With HSE, we obtain for AgPS (Pnma, #62) an energy of formation of -0.16 eV per atom.
With HSE, we obtain for CaCoNi₃O₈ (R-3m, #166) an energy of formation of -1.29 eV per atom.
Calculations on HfV3Al2C2 (P3m1) with BLYP (remark: doubtful: it includes the strain energy of another functional's geometry) yield an energy of formation of -0.55 eV per atom.
With SG4, we obtain for CaLaGeSn (Amm2, #38) an energy of formation of -0.77 eV per atom.
With PET-MAD-S 1.6+D3(BJ) (machine-learned potential), we obtain for ScB₄N₅ (I-4, #82) an energy of formation of -1.14 eV per atom.
Calculations on In₃N₂As (I4/mmm, #139) with PET-OMat-S (machine-learned potential) yield an energy of formation of 0.46 eV per atom.
Calculations on TaNbRu₂Ni₄ (Pmm2, #25) with MACE-MPA-0 (machine-learned potential) yield an energy of formation of -0.28 eV per atom.
With r²SCAN, we obtain for TaRhCoCu (F-43m, #216) an energy of formation of -0.21 eV per atom.
With r2SCAN+D3(BJ), we obtain for CaAl₂SnO₆ (P-3m1, #164) an energy of formation of -2.73 eV per atom.
Calculations on KLiSn4I10 (I422) with LAK (remark: doubtful: it includes the strain energy of another functional's geometry) yield an energy of formation of -0.86 eV per atom.
Calculations on W₂Ir₃Pt₃ (P-6m2, #187) with SevenNet-l3i5 (machine-learned potential) yield an energy of formation of -0.28 eV per atom.
Calculations on TiGaCl₆ (R-3, #148) with DFT-LDA (remark: doubtful: it includes the strain energy of another functional's geometry) yield an energy of formation of -1.51 eV per atom.
With GGA-PBEsol, we obtain for Fe8GaP4 (I4/m) an energy of formation of -0.36 eV per atom.
With r2SCAN+D3(BJ)-ATM, we obtain for Ta3VO8 (I-42m) (remark: doubtful: it includes the strain energy of another functional's geometry) an energy of formation of -2.76 eV per atom.
With TPSS, we obtain for Hf₂Ti₂BiSb (I4mm, #107) (remark: doubtful: it includes the strain energy of another functional's geometry) an energy of formation of -0.35 eV per atom.
With MACE-MPA-0 (machine-learned potential), we obtain for TiRuIr2 (P4/mmm) an energy of formation of -0.58 eV per atom.